Computed values

| crystal | system | functional | remark | binding-energy shift of the Se 3d photoemission peak from its position in the defect-free material [eV] |
|---|---|---|---|---|
| 2H-tungsten diselenide | pair made of a Re-on-W substitution and a missing Se atom, 2H polytype, at the measured lattice, charge -1, atom: Se with 1 Re at 2.47 Å and 2 W at 2.49 Å, 2.5 Å from the defect | PBEsol ΔSCF on r2SCAN geometries | such values missed their lab check, which had only other elements | -0.42 |